Ca4Ag2N (space group I41/amd) by r²SCAN -> volume 23.8 Å³ per atom
Sc$_6$InGa (space group P4/mmm) by r²SCAN -> quadrupole coupling size (Ga) 1.98 MHz, highest NQR line (Ga) 0.990 MHz
Ag$_2$SnSe$_2$ (space group R-3m) by r²SCAN -> electrons per atom (filled shells, Ag 4d) 9.8, band centre from the Fermi level (filled shells, Ag 4d) -4.64 eV, electrons per atom (filled shells, Sn 5s) 1.9, band centre from the Fermi level (filled shells, Sn 5s) -6.35 eV, electrons per atom (filled shells, Sn 5p) 1.7, electrons per atom (filled shells, Se 4p) 4.7
C$_{14}$H$_8$Cd$_3$N$_{10}$S$_6$ (space group P-1) by r2SCAN+SOC -> valence spin splitting 0.00 meV, valence spin splitting coefficient α 0.00 eV Å, conduction spin splitting 0.00 meV, conduction spin splitting coefficient α 0.00 eV Å
V$_5$WRh$_2$ (space group Amm2) by r²SCAN -> sizes of spin moments (with spin-orbit coupling, W) 0.19 μB, net spin moment (with spin-orbit coupling) 1.04 μB per formula unit
SrPbTe$_2$ (space group P4/mmm) by r2SCAN+rVV10 shifted to the HSE06 gap -> computed onset above band gap 0.14 eV, onset of direct absorption at 10 per μm 1.97 eV, direct absorption at 589 nm 22 per μm, efficiency of an ideal solar cell 0.5 μm thick by direct absorption 27.3 %
Ag$_5$Ge$_2$O$_6$ (space group P-31m) by r²SCAN -> mean Bader charge (Ag) 0.45 e, mean Bader charge (Ge) 2.45 e, mean Bader charge (O) -1.19 e
SnSbAsSe (space group R3m) by r2SCAN+rVV10 -> mean Bader basin volume (Sn) 34.0 Å³, mean Bader basin volume (Sb) 35.9 Å³, mean Bader basin volume (As) 34.0 Å³, mean Bader basin volume (Se) 36.3 Å³
AgGa$_3$(BO$_3$)$_4$ (space group R32) by r²SCAN -> formation energy -2.02 eV per atom
Y$_4$Te$_3$S (space group R-3m) by r2SCAN+rVV10 -> resistivity times mean free path along worst axis 49.0 ×10⁻¹⁶ Ω m²
C$_{12}$H$_{13}$Cl$_3$O (space group P2$_1$) by r2SCAN+rVV10 shifted to the HSE06 gap -> refractive index at 589 nm (at 18° from c) 1.66, refractive index at 589 nm (along b) 1.78, refractive index at 589 nm (at 41° from a) 1.85
CaMg$_4$Sn$_2$ (space group P4$_2$/mnm) by r²SCAN -> states at the Fermi level 0.36 per eV per atom
LiBaAs (space group P-6m2) by r2SCAN+rVV10 -> electron effective mass 0.22 electron masses
Li$_2$ErTmS$_4$ (space group P2/m) by HSE (remark: 4f levels left out) -> computed band gap 2.94 eV
K$_4$OF$_2$ (space group Pbam) by r²SCAN -> electron effective mass 0.53 electron masses
La$_6$Sn$_2$AsTe$_3$ (space group C2/m) by r2SCAN+rVV10 -> field gradient Vzz (Sn) 1.54 ×10²¹ V/m², field gradient's asymmetry (Sn) 0.09, field gradient Vzz (As) -1.69 ×10²¹ V/m², field gradient's asymmetry (As) 0.73, quadrupole coupling size (As) 12.7 MHz, highest NQR line (As) 6.88 MHz
Na$_2$AgSnCl$_8$ (space group P-1) by HSE -> computed band gap 1.61 eV
MgAgAu$_2$ (space group I4/mmm) by r²SCAN -> reflectance (450 nm) 75 %, reflectance (550 nm) 75 %, reflectance (633 nm) 78 %, reflectance (650 nm) 80 %
Hf4ZnN2 (space group Cmcm) by r²SCAN -> shear modulus 120 GPa, Young's modulus 298 GPa, Poisson ratio 0.24, density 12.9 g/cm³, hydrostatic bulk modulus 192 GPa, universal anisotropy index 0.20
Mg$_3$Pd$_2$Ag$_2$ (space group C2/m) by r²SCAN -> interband ε2 (3 eV) 5.3, interband ε2 (5 eV) 3.5
SrCe2PuAs4 (space group P2/m) by r2SCAN+rVV10 -> resistivity times mean free path along worst axis 330 ×10⁻¹⁶ Ω m², spin polarisation of current 93 %
CaPt3Ga2 (space group P6/mmm) by r²SCAN (remark: metallic, and in good metals electrons carry most of the heat) -> bulk over shear modulus 2.00, longitudinal sound speed 4.57 km/s, transverse sound speed 2.50 km/s, mean sound speed 2.79 km/s, Debye temperature 318 K, minimum lattice thermal conductivity 0.78 W/(m K)
Mg$_6$Ag$_2$Ga (space group Immm) by r²SCAN -> formation energy -0.10 eV per atom
CrSbSe$_3$ (space group Pnma) by r2SCAN+rVV10 -> bulk modulus 42 GPa
Sr2LuRhO6 (space group P21/c) by HSE -> computed band gap 0.83 eV
Fe(SO4)2 (space group R3) by r2SCAN+U -> magnetic moment 0.24 μB per atom
Na3CoIn3O8 (space group R-3m) by HSE -> computed least direct gap 2.90 eV
kuramite Cu$_3$SnS$_4$ by r²SCAN -> permittivity at 633 nm (ε1) 5.8, permittivity at 633 nm (ε2) 4.1
NaNiRuF$_6$ (space group C2/m) by r2SCAN+U -> computed band gap 0.65 eV
CaAgMnCl$_6$ (space group P-31c) by r²SCAN -> mean spins with what they induce (Mn) 3.99 μB
Rb$_3$IrF$_7$ (space group Cm) by HSE -> computed band gap 2.26 eV
CaNi4In2 (space group I4/mcm) by r²SCAN -> permittivity at 633 nm (ε1) -3.3, permittivity at 633 nm (ε2) 14